Calculations on the surface reaction cyclo[CH(O)CH2CH2CHCHCH](ads) → cyclo[CH(O)CH2CHCHCHCH](ads) + H(ads) on Ru(10-15) with harmonic transition-state theory on optB88-vdW//rev-vdW-DF2 (remark: the same calculation in rev-vdW-DF2 missed its lab check on barriers) yield a log10 k_fwd (s⁻¹) at 200 °C of 11.0, a log10 k_fwd (s⁻¹) at 300 °C of 11.4, a log10 k_fwd (s⁻¹) at 400 °C of 11.7 and a log10 of the site-normalized backward rate constant in s⁻¹ at unit coverages, 300 °C of 6.7.